Simulation summary

At the DFT-PBE level, neutral interstitial oxygen ($\mathrm{O_{i}}$) in orthorhombic Al$_{2}$SiO$_{5}$ (Pnnm, orthorhombic) (supercell size: 32 atoms, reference: pure elements) shows a ΔE$_{f}$ of 2.20 eV.
At the MACE-MPA-0 (machine-learned potential) level, a neutral nitrogen antisite on the carbon site (NC) in rhombohedral Hf$_{2}$CN (R$\bar{3}$m, rhombohedral) (supercell size: 52 atoms, reference: pure elements) shows a ΔE$_{f}$ of -1.69 eV.
According to SevenNet-l3i5 (machine-learned potential), a neutral vacant hafnium site (VHf) (8-fold site) in tetragonal Hf$_{3}$TiO$_{8}$ (I$\bar{4}$2m, tetragonal) (supercell size: 24 atoms, reference: pure elements) has a ΔE$_{f}$ of 16.23 eV.
According to DFT-PBEsol, a neutral aluminum antisite on the gallium site (AlGa) (site 3 of 3) in monoclinic Ga$_{3}$Al$_{2}$N$_{5}$ (Cm, monoclinic) (supercell size: 30 atoms, reference: pure elements) has a ΔE$_{f}$ of -1.74 eV.